O vacancy with extra NH, near the a-HfO2/a-In2O3 interface, 5.4 Å into the amorphous HfO2 from interface 1; DFT-HSE06 (remark: one site in one model; a metastable level; this method missed its lab check); E(+1/0) − EV, with EV of amorphous In2O3: 1.02 eV